tin selenide SnSe3 (No. 11), at 300 K by r2SCAN+rVV10 → 50% thermal conductivity accumulation frequency 32 cm⁻¹, 90% thermal conductivity accumulation frequency 106 cm⁻¹
Na3Cd2SbO6 (No. 12), at 300 K by r2SCAN → 50% thermal conductivity accumulation frequency 53 cm⁻¹, 90% thermal conductivity accumulation frequency 144 cm⁻¹